chalcopyrite AgAlSe2 (I-42d), Co substituting for Al, 1 in 8
functional: DFT-r2SCAN
remark: doubtful: two programs disagree under PBEsol
unit cell dimension c: 10.93 angstrom

monoclinic Al2InNi4Y (C2/m)
functional: DFT-PBEsol
unit cell dimension c: 8.827 angstrom
ρ: 6.698 g/cc
average nearest-neighbor distance ⟨d_NN⟩: 2.484 angstrom
In–neighbour distance averaged over the 8 closest atoms: 2.667 angstrom

rhombohedral SrI2 (R-3m), Br_I (site 2 of 2), 1 in 16
functional: HSE06+D3
remark: doubtful: two programs disagree under rVV10
unit cell dimension c: 42.42 angstrom

scheelite-type MoSrO4 (I4_1/a), Ag_Mo, 1 in 4
functional: DFT-r2SCAN
unit cell dimension c: 12.10 angstrom
mean dopant–neighbour distance over the 4 closest atoms: 1.953 angstrom
ΔV/V (per-atom volumes): 1.579 %

trigonal WTiZrTe6 (P312)
functional: r²SCAN+rVV10
remark: doubtful: two programs disagree under rev-vdW-DF2
unit cell dimension c: 6.807 angstrom

tetragonal Ag5CaF8 (I-4), Cl_F (2-fold site), 1 in 16
functional: DFT-PBEsol
unit cell dimension c: 8.181 angstrom
average distance from the impurity site to its closest neighbour: 2.397 angstrom
ΔV/V (per-atom volumes): 4.308 %

tetragonal TaP (I4_1md), N_P, 1 in 18
functional: DFT-r2SCAN
remark: doubtful: the k-mesh, or the interpolation on it, may be too coarse
unit cell dimension c: 11.39 angstrom

monoclinic GaTlO2 (C2/m)
functional: DFT-r2SCAN
remark: doubtful
unit cell dimension c: 8.254 angstrom

rhombohedral TlFeO3 (R-3)
functional: DFT-r2SCAN
remark: not the ground state; doubtful
unit cell dimension c: 20.88 angstrom

Chevrel-phase Mo3Te4, Bi_Mo, 1 in 12
functional: DFT-r2SCAN
unit cell dimension c: 11.95 angstrom
mean dopant–neighbour distance over the 9 closest atoms: 3.144 angstrom
ΔV/V (per-atom volumes): 3.890 %

Bi6WO12 (R-3), S substituting for O (next to 1 W), 1 in 24
functional: DFT-r2SCAN
unit cell dimension c: 9.468 angstrom
ΔV/V (per-atom volumes): 3.608 %

tetragonal ReNa2RbO4 (I-4)
functional: DFT-PBEsol
remark: doubtful
unit cell dimension c: 8.070 angstrom